Simulation summary

Compound  Space group  Functional  Remark  Result
triclinic Cu1 P1 Se5 Ti1  #2  r²SCAN+rVV10  -  mean electron mass 1.50 electron masses
triclinic C₁₅H₉ClN₄O  #2  r²SCAN+rVV10 shifted to the HSE06 gap  -  refractive index at long wavelengths 1.97; electronic permittivity 3.86; refractive index at 589 nm 2.20; birefringence at long wavelengths 0.827; birefringence at 589 nm 1.285; onset of direct absorption at 1 per μm 2.71 eV
triclinic C₁₆H₁₂N₄O₂S  #2  r²SCAN+rVV10  -  mean Bader basin volume (C) 10.1 Å³; mean Bader basin volume (H) 6.4 Å³; mean Bader basin volume (O) 16.1 Å³; mean Bader basin volume (N) 12.3 Å³; mean Bader basin volume (S) 20.7 Å³
monoclinic Cs2 I8 Mn3  #12  r²SCAN+U+rVV10  -  net moment 0.00 μB per atom
monoclinic In1 La1 Ni1  #12  DFT (r2SCAN)  -  colour CIELAB (L*) 76; colour CIELAB (a*) 3; colour CIELAB (b*) -2; colour CIELAB (C*) 4
rhombohedral Ag1 Al2 Mg1 Y4  #166  DFT (r2SCAN)  -  nearest neighbours (Y–Ag) 3.07 Å; nearest neighbours (Y–Al) 3.10 Å; nearest neighbours (Y–Mg) 3.21 Å
Ti3Nb  P63/mmc  DFT (r2SCAN)  -  nearest neighbours (Ti–Ti) 2.91 Å; nearest neighbours (Ti–Nb) 2.92 Å
thermessaite (K₂Al(SO₄)F₃)  -  DFT (r2SCAN)  -  bulk modulus 37 GPa
TlPd2S3  P-3m1  r²SCAN shifted to the HSE06 gap  -  refractive index at long wavelengths 3.88; electronic permittivity 15.0; refractive index at 589 nm 3.45; birefringence at long wavelengths 0.075; birefringence at 589 nm 0.919; onset of direct absorption at 1 per μm 1.11 eV
rhombohedral Cu8 In3 Zn1  #160  DFT (r2SCAN)  -  reflectance (450 nm) 68 %; reflectance (550 nm) 67 %; reflectance (633 nm) 72 %; reflectance (650 nm) 73 %
monoclinic Dy2 Mn1 Ni1 O6  #14  r²SCAN+U  4f levels left out; 4f moments left out  gap slope with pressure 7.7 meV/GPa; calculated gap slope with log volume -1.53 eV; log moment slope with log volume 0.23; hydrostatic bulk modulus 198 GPa
hexagonal Ca2 Ga6 Sr1  #191  DFT (r2SCAN)  -  plasma frequency 3.77 eV; rms Fermi velocity 5.66 ×10⁵ m/s; resistivity times mean free path 21.1 ×10⁻¹⁶ Ω m²; lowest plasma frequency 3.23 eV; highest plasma frequency 4.02 eV; resistivity times mean free path along best axis 19.1 ×10⁻¹⁶ Ω m²
Hf8C4ON3  R-3m  DFT (r2SCAN)  -  nearest neighbours (Hf–C) 2.23 Å; nearest neighbours (Hf–N) 2.31 Å; nearest neighbours (Hf–O) 2.36 Å
monoclinic C₁₀H₁₉Cl₂N₅O₂  #4  r²SCAN+rVV10  -  volume 9.5 Å³ per atom
rhombohedral Br6 K2 Li1 Sb1  #148  r²SCAN+rVV10  -  energy of formation -1.40 eV per atom
triclinic C₂₂H₃₆CdN₆O₁₀S₄  #2  r²SCAN+rVV10  -  mean Bader basin volume (N) 9.1 Å³; mean Bader basin volume (H) 6.0 Å³; mean Bader basin volume (Cd) 16.1 Å³; mean Bader basin volume (C) 7.8 Å³; mean Bader basin volume (O) 14.9 Å³; mean Bader basin volume (S) 27.5 Å³